| formula | symmetry | case | observed | theory | net spin moment [μB per atom] |
|---|---|---|---|---|---|
| FeIr4In3 | P4/mmm | - | - | PBEsol | 0.52 |
| PuPd3C | Pm-3m | - | - | MS-PBEl | 1.03 |
| Rb2AgHoF6 | P4/mmm | - | - | PBEsol | 0.38 |
| Zr3VSe8 | R-3m | - | - | rVV10 | 0.09 |
| Sc2MoS | R-3m | - | - | r2SCAN | 0.37 |
| Cr4Al3 | I4/mmm | (001) plane strained biaxially by +1.6% | - | SCAN | 0.00 |
| MnHg3Se4 | P-43m | ferromagnetic (110) planes stacked antiferromagnetically | - | r2SCAN | 0.00 |
| Pt3NiZn | Cmcm | ferromagnetic (001) planes stacked antiferromagnetically | - | optPBE-vdW | 0.00 |
| La2FeAlO6 | C2/m | +3% (001) biaxial strain, out-of-plane dimension fixed | - | r2SCAN | 0.50 |
| Fe7Pd | I4/mmm | - | - | LDA | 2.01 |
| CaCoPdGe2 | I-4m2 | - | - | LDA | 0.14 |
| CsCl-type CoFe | - | -0.8% uniaxial strain parallel to [001] | unstrained CoFe (Pm-3m): saturation moment per atom 2.4 μB (nearly complete atomic order) | rVV10 | 2.25 |